{"compound": "Re₂La₃O₁₀", "space_group": "C2/m, no. 12", "system": "(001) plane strained biaxially by -2.25%", "method": "DFT (PBE)", "distance from O to its farthest first-shell neighbor [Å]": 2.049, "(001) out-of-plane strain [%]": 3.062}
{"compound": "Ti₂N₂O", "space_group": "Cmc2₁, no. 36", "system": "(010) plane strained biaxially by +1.5%", "method": "DFT (PBEsol)", "distance from O to its farthest first-shell neighbor [Å]": 1.821, "(010) out-of-plane strain [%]": -2.468}
{"compound": "LiGeNbO₅", "space_group": "Pnma, no. 62", "system": "[100] axis strained uniaxially by -0.5%", "method": "DFT (PBE)", "distance from O to its farthest first-shell neighbor [Å]": 1.906, "mean strain normal to the load axis [%]": 0.127}
{"compound": "SnSi₂O₆", "space_group": "C2, no. 5", "system": "[100] axis strained uniaxially by +1.5%", "method": "DFT (PBEsol)", "distance from O to its farthest first-shell neighbor [Å]": 1.637, "mean strain normal to the load axis [%]": -0.394}